Computed values

| Compound | Symmetry | Functional | Volume [Å3/atom] |
|---|---|---|---|
| TaCu₁₆Y₇O₃₂ | C2, #5 | r2SCAN+U | 11 |
| PtCdMgO₄ | P1, #1 | HSEsol | 12 |